Computed values

Q: What does r2SCAN meta-GGA give for a Nb(Si) center in Si (charge state -1, 2 unpaired electrons)?
A: The Nb-Si bond length (4 nearest Si atoms) is 2.50 angstrom and the radial force constant k_r between Nb and each of its 4 nearest Si neighbours is 9.1 eV/Å².